Simulation summary

- Ca2BaS3 (Immm): PET-OMAD-S (machine-learned potential) G_Hill 24.51 GPa, aggregate Young's modulus Y (VRH) 62.54 GPa, Voigt-Reuss-Hill Poisson ratio ν_VRH 0.276, isotropic aggregate V_P 4.918 km/s, polycrystalline transverse sound velocity 2.738 km/s, Debye temperature (elastic) 304.3 K